Computed values

formula, symmetry, case, functional, remark, work function φ [eV]
CoNi2Si5V, Imm2, "(100) face, 7.6 Å film", HISS, -, 4.5
NiCuZnAl, P4mm, "(110) surface, 8.2 Å film", DFT (r2SCAN), -, 4.8
FeCo4Ni2, R3m, "(11-20) surface, 4.9 Å film", DFT (r2SCAN), -, 4.4
C6Mo2Ti3W, C2/m, "(100) face, 13.7 Å film", vdW-DF3-opt2, -, 4.3
Ca2In2NSr2, I41/amd, "(110) face, 3.6 Å film", r2SCAN+D3(BJ)-ATM, -, 2.3
Hf5Ir6Mg, Immm, "(001) face, 6.5 Å film", HSEsol, doubtful, 4.5
Cu4Ni4Rh, I4/mmm, "(001) face, 5.3 Å film", DFT (r2SCAN), -, 4.7
BiN2Sc4Sn, P-6m2, "(11-20) face, 5.0 Å film", hybrid DFT (HSE06), -, 3.4
AgCuLa, -, "(110) surface slab, about 8 Å thick (on the ordered crystal's own axes), with Sc for the outermost La", HISS, -, 3.0
CdSb2, P-3m1, "(0001) surface, 5.5 Å film", hybrid DFT (HSE06), doubtful, 4.0
Bi2Pd5Sr, -, "(001) surface slab, about 12 Å thick (on the ordered crystal's own axes), with Sb for the outermost Bi", AM05, -, 4.5
Sr2GdO4, Pbam, "(100) surface, 12.2 Å film", DFT (r2SCAN), -, 5.2
ScGeO, -, "(100) film, about 7 Å thick (on the ordered crystal's own axes), with Lu for the outermost Sc", hybrid DFT (HSE06), -, 3.7
Ni6Sc2Si, -, "(100) surface slab, about 8 Å thick (on the ordered crystal's own axes)", hybrid DFT (HSE06), -, 3.9
FeIrB, Fdd2, "(100) surface, 8.4 Å film", DFT (r2SCAN), -, 4.9
RuV3, Fm-3m, "(110) face, 10.4 Å film", DFT (r2SCAN), -, 4.7
C2OTi3, C2/m, "(010) face, 13.6 Å film", BEEF-vdW, -, 3.4
CaPd2Au4, I4/mmm, "(101) surface, 8.4 Å film", DFT (PBEsol), -, 5.0
NiSc, -, "(110) surface slab, about 9 Å thick", DFT (LDA), -, 3.7
In3Ru, -, "(100) surface slab, about 10 Å thick, with Tl for the outermost In", HISS, doubtful: this k-mesh is coarse for a metal, 4.1
Mo3Ta4, C2/m, "(100) face, 10.1 Å film", hybrid DFT (HSE06), -, 4.1
Nb2Se3, P3m1, "atomically thin sheet, 3 layers", optB88-vdW, doubtful, 5.4
TaTi3, Imm2, "(100) face, 5.6 Å film", r2SCAN+D3(BJ)-ATM+SOC, -, 3.4
TaMo, P4/nmm, "(100) surface, 9.6 Å film", DFT (r2SCAN), -, 3.8